Formula, Symmetry, Method, Result
Mg2HgSe3, "Cc, #9", r2SCAN+rVV10, mean on site force constant (Mg) 99 N/m; mean on site force constant (Hg) 69 N/m; mean on site force constant (Se) 113 N/m
GaAl3N4, "Pm, #6", r²SCAN, mean on site force constant (Ga) 317 N/m; mean on site force constant (Al) 347 N/m; mean on site force constant (N) 338 N/m
Ba2SrCaTe4, "P2/m, #10", r2SCAN+rVV10, mean on site force constant (Ba) 64 N/m; mean on site force constant (Sr) 65 N/m; mean on site force constant (Ca) 48 N/m; mean on site force constant (Te) 62 N/m
Rb2MnCrS4, "Fddd, #70", r2SCAN+rVV10, mean on site force constant (Rb) 27 N/m; mean on site force constant (Mn) 132 N/m; mean on site force constant (Cr) 311 N/m; mean on site force constant (S) 124 N/m
BaSiS3, "C2/c, #15", r2SCAN+rVV10, mean on site force constant (Ba) 64 N/m; mean on site force constant (Si) 311 N/m; mean on site force constant (S) 142 N/m
PSe, C2/m, r2SCAN+rVV10, mean on site force constant (P) 187 N/m; mean on site force constant (Se) 133 N/m
LaZnSn, "P6_3/mmc, #194", r²SCAN, mean on site force constant (La) 96 N/m; mean on site force constant (Zn) 75 N/m; mean on site force constant (Sn) 102 N/m
SrBiO2F, "P2_1/m, #11", r²SCAN, mean on site force constant (Sr) 119 N/m; mean on site force constant (Bi) 277 N/m; mean on site force constant (O) 161 N/m; mean on site force constant (F) 51 N/m
Sr2CrNbO6, C2/m, r2SCAN+U, mean on site force constant (Sr) 99 N/m; mean on site force constant (Cr) 361 N/m; mean on site force constant (Nb) 495 N/m; mean on site force constant (O) 199 N/m
Co21Ge2B6, "Fm-3m, #225", r²SCAN, mean on site force constant (Co) 188 N/m; mean on site force constant (Ge) 129 N/m; mean on site force constant (B) 176 N/m
CsBiMo2O8, "P-3, #147", r²SCAN, mean on site force constant (Cs) 25 N/m; mean on site force constant (Bi) 166 N/m; mean on site force constant (Mo) 976 N/m; mean on site force constant (O) 235 N/m
BaCoTeO6, "C2, #5", r2SCAN+U, mean on site force constant (Ba) 87 N/m; mean on site force constant (Co) 478 N/m; mean on site force constant (Te) 694 N/m; mean on site force constant (O) 230 N/m